- B3 AlAs: GW (G0W0@LDA) calculated band-gap energy 1.98 eV [expt.: band gap 2.17 eV (300 K)]
- CdHgPCl [Pmm2], -2.4% biaxial strain in the (010) plane: GGA-PBE maximum distance from Hg to its first-shell neighbors 2.445 Å, out-of-plane strain normal to (010) 0.907 %